We ran GLLB-SC on NbN [I41md] (+2% biaxial strain in the (100) plane) and found that its theoretical Eg^dir is 0.997 eV.
When LiSbTe₂ [#164] is calculated with MACE-MPA-0 (machine-learned potential), the mean atomic volume is 28.7 Å³/atom.
When GeSb₄SiZn₂ [#7] is calculated with DFT (PBEsol), the formation energy from the elements is 0.06 eV/atom.
We ran rev-vdW-DF2 on OPb [#31] (remark: without LO-TO splitting) and found that its maximum zone-center phonon frequency (no LO-TO splitting) is 409 1/cm.
When PZr₂ [#189] is calculated with RPBE, the D(E) averaged from about 0.2 eV below to about 0.2 eV above EF is 0.738 states/eV per atom.
When In₃Mg [#221] is calculated with DFT (PBEsol), the bulk modulus B0 is 46 GPa.
When O₆TeW [#99] is calculated with LDA+U, the mean atomic volume is 13.4 Å³/atom.
We ran DFT (PBE) on rock-salt NTi [#225] (remark: without LO-TO splitting) and found that its maximum zone-center phonon frequency (no LO-TO splitting) is 505 1/cm.
When OZr₃ [#182] (-1.5% [112̄0] uniaxial strain) is calculated with DFT (PBE), the D(E) averaged from about 0.2 eV below to about 0.2 eV above EF is 0.698 states/eV per atom, the strain energy per atom is 1.596 meV atom⁻¹ and the applied uniaxial stress (σ > 0 for tension) is -1.791 GPa.
We ran DFT (PBEsol) on CoKSe₂ [#15] (remark: not the ground state) and found that its mean atomic volume is 23.9 Å³/atom.
When ordered Ge₀.₆₂₅Si₀.₃₇₅ [#160] (+3% biaxial strain in (0001), no Poisson relaxation) is calculated with Tersoff (force field), the strain energy per atom is 24.12 meV atom⁻¹ and the average of the two in-plane principal stresses (tension taken as positive) is 5.584 GPa.
We ran PET-OMat-S (machine-learned potential) on WTiCN [P2/m] and found that its Voigt–Reuss–Hill shear modulus is 144.9 GPa, its E_Hill is 372.6 GPa, its Poisson's ratio from the Hill-averaged bulk and shear moduli is 0.285, its polycrystalline longitudinal sound velocity is 6.724 km s⁻¹, its transverse wave speed cT in a polycrystalline solid is 3.684 km s⁻¹ and its Debye temperature derived from elastic moduli is 567.2 K.
When S₂Zr [#225] is calculated with vdW-DF-cx, the lowest ω_opt(Γ) (< 0 if imaginary) is 152.0 1/cm.
We ran DFT (LDA) on ClIO₈Pd [#146] and found that its mean atomic volume is 13.3 Å³/atom.
We ran rSCAN on O₆Pb₂SnTi [#123] (remark: doubtful) and found that its electron band mass is 0.77 m₀.
When CuLiS₈Ti₄ [#216] is calculated with DFT (r2SCAN), the theoretical bandgap is 0.00 eV.